First-principles data

MeOH adsorbed on fluorinated bixbyite In2O3(111), with 10.1 F per nm², coverage 0.56 per nm², intact
functional: r2SCAN+rVV10
remark: one of several forms of this termination
shortest bond from adsorbate O to surface In: 2.21 Å
shortest hydrogen bond (O-H···F, from the adsorbate's H to the acceptor): 1.77 Å
largest change in C-O bond length on adsorption: 0.030 Å
largest change in O-H bond length on adsorption: 0.018 Å
largest change in C-H bond length on adsorption: -0.006 Å